Simulation summary

According to DFT (r2SCAN), Al$_{12}$Ru$_4$Zr$_3$ (space group P6$_3$/mmc) has a calculated E$_{gap}$ of 0.00 eV.
At the DFT (r2SCAN) level, the (100) B$_4$AsP$_3$ surface (space group I$\bar{4}$2m) shows a surface energy per unit area of 2.08 J m⁻².
According to DFT (r2SCAN), the (0001) BiGa$_3$Ni$_3$ surface (space group P$\bar{3}$m1) (no spin) has an electron work function of 3.60 eV.
According to DFT (r2SCAN), the (112) Ti$_2$ThCu$_2$O$_7$ surface (space group Pnnm) has a surface energy per unit area of 1.03 J m⁻².
At the DFT (r2SCAN) level, the (01$\bar{1}$8) Zr$_3$SrC$_2$N$_2$ surface (space group R$\bar{3}$m) (remark: on (01−18), nearest to N) shows a kinetic barrier to dissociation of surface-bound NH$_3$ with the r2SCAN meta-GGA of 0.19 eV and a transition-state energy E$_{TS}$ for dissociative adsorption of NH$_3$ (r²SCAN) of -0.53 eV.
At the DFT (r2SCAN) level, ReMoB$_2$ (space group I4$_1$md) shows a calculated E$_{gap}$ of 0.00 eV.
At the r²SCAN+rVV10 level, Ga2Al4O8(O2) (space group Pnnm) shows a volume per atom of 11.9 A^3/atom.
At the DFT (r2SCAN) level, the (101) Mo$_2$VSi$_6$ surface (space group Immm) shows a surface energy per unit area of 2.29 J m⁻².
At the DFT (r2SCAN) level, In$_2$NaKS$_4$ (space group R$\bar{3}$m) shows a density ρ of 3.89 g cm⁻³ and a crystal binding energy relative to isolated atoms of 3.43 eV per atom.
According to r²SCAN+rVV10, SnLa$_6$Te$_7$ (space group R3) has a calculated E$_{gap}$ of 0.53 eV.
According to DFT (r2SCAN), BaGeO$_3$ (space group P2$_1$/c) has a shear modulus of 25 GPa and an elastic modulus of 66 GPa.
At the DFT (r2SCAN) level, Sc$_2$Mg$_6$O$_9$ (space group P$\bar{3}$1m) shows a density ρ of 3.63 g cm⁻³, a signed distance to the hull of all other phases (positive above) of 56 meV atom⁻¹ and a crystal binding energy relative to isolated atoms of 5.76 eV per atom.